rutile PbO2, Sr_Pb center, 1 in 8 by AM05 → calculated gap between filled and empty levels 0.000 eV
2H-MoS2, Na_Mo center, 1 in 18 by HSE06+D3(BJ) → calculated gap between filled and empty levels 0.000 eV, net spin moment of the cell 1 μB, largest spin moment on one atom 0.175 μB
K2FeO6I (Fm-3m, no. 225), neutral V_I center, 40-atom cell by r2SCAN+rVV10 (remark: not the ground state; doubtful: the moment doesn't fit the electron count, so bands are partly filled on this k-mesh) → calculated gap between filled and empty levels 0.000 eV
AlGeTe3, neutral V_Al center in a sheet, 40-atom cell by r²SCAN → calculated gap between filled and empty levels 0.000 eV
CaMg2PAs (P3m1, no. 156), neutral Ca_i center, 30-atom cell by DD-RSH-CAM → calculated gap between filled and empty levels 0.000 eV
CdSnPSb (P1, no. 1) by PBEsol → calculated gap between filled and empty levels 0.026 eV
Ba5Pd2Sn (Fmmm, no. 69) by N12 → calculated gap between filled and empty levels 0.000 eV
SrRu2O6 (P-31m, no. 162), Mg_Sr center, 12.5% Mg by SG4 → calculated gap between filled and empty levels 0.000 eV
InSb (P3m1, no. 156), Pd_In center, 1 in 18 by r²SCAN → calculated gap between filled and empty levels 0.000 eV
α-CuInSe2, Ir_In center, 1 in 8 by LDA → calculated gap between filled and empty levels 0.000 eV
TaVO5 (Pnma, no. 62), Ag_V center, 1 in 4 by r²SCAN → calculated gap between filled and empty levels 0.521 eV
chalcopyrite ZnSiAs2 (I-42d), Nb substituting for Zn, 1 in 10 by optB86b-vdW → calculated gap between filled and empty levels 0.000 eV
HfGaF5 (C2/c, no. 15), Nb_Hf center, 1 in 4 by HSE06 → calculated gap between filled and empty levels 2.828 eV, net spin moment of the cell 1 μB
GaSb, W_Ga center, 1 in 16 by PBEsol → calculated gap between filled and empty levels 0.000 eV
MgV3O4F4 (Pm, no. 6) by TPSS → calculated gap between filled and empty levels 0.000 eV
NaBS2 (R-3c, no. 167), As_S center (2-fold site), 1 in 24 by r2SCAN0 → calculated gap between filled and empty levels 2.317 eV, net spin moment of the cell 1 μB, largest spin moment on one atom 0.358 μB
4H-Ge, Li_Ge center (site 1 of 2), 1 in 32 by HSE06 → calculated gap between filled and empty levels 0.000 eV
In4NPAs2 (Pm, no. 6), Sb_P center, 1 in 4 by HISS+SOC → calculated gap between filled and empty levels 0.143 eV
Mo4SSe6Te (P3m1, no. 156), As_Se center (site 2 of 6), 1 in 24 by HSE06+D3(BJ) → calculated gap between filled and empty levels 0.000 eV
LaGaSbBi (P21, no. 4), Sn_Bi center, 1 in 8 by HSE06 → calculated gap between filled and empty levels 0.000 eV
Bi2Sb2Te3 (R-3m, no. 166) by HISS → calculated gap between filled and empty levels 0.106 eV
2H-WTe2, Ir_W center, 1 in 8 by rVV10 → calculated gap between filled and empty levels 0.000 eV
YIrZn4 (F-43m, no. 216), neutral Ir_Y center, 24-atom cell by B3PW91 → calculated gap between filled and empty levels 0.000 eV
Mg6CdZnS8 (P4/mmm, no. 123) by vdW-DF2 → calculated gap between filled and empty levels 0.166 eV